Simulation summary

Calculations on Ru3Te5Se (Cm) with PBE yield a density ρ of 7.993 g/cm³, an average nearest-neighbor distance ⟨dNN⟩ of 2.602 Å, a lattice parameter along the a axis of 19.64 Å, a lattice constant b of 4.044 Å, a lattice constant c of 5.362 Å and a cell angle beta (conventional cell) of 95.52 degrees. With PBEsol, we obtain for trigonal tellurium (#152) (+2.4% [1-100] uniaxial strain) a lattice parameter along the a axis of 4.369 Å, a lattice constant c of 5.907 Å, a density ρ of 6.604 g/cm³, an average nearest-neighbor distance ⟨dNN⟩ of 2.896 Å, a shortest center-to-vertex distance in the Te coordination polyhedron of 2.893 Å and a maximum distance from Te to its first-shell neighbors of 2.901 Å. Experiment gives unstrained Te (A8 (Se type), hexagonal, P3121) a = 4.457, c = 5.927 Å (298 K). Experiment gives unstrained Te (hexagonal-rhombohedral, metallic, P3121) a density of 6.24 g/cm³. With PBE, we obtain for trigonal In2Al4N5P (#156) (under biaxial strain of -0.5% in the (0001) plane) a DOS near EF (about ±0.4 eV) of 0.046 states/eV per atom. Calculations on tetragonal Mn2CoNi (#123) with WC (remark: doubtful: it includes the strain energy of another functional's geometry) yield an enthalpy of formation of 0.06 eV/atom.